First-principles data

[r2SCAN+rVV10] lead(II) zirconate [R-3, rhombohedral], temp. 600 K: wavenumber below which vibrational modes carry 50% of the heat current = 38 cm⁻¹, wavenumber below which vibrational modes carry 90% of the heat current = 186 cm⁻¹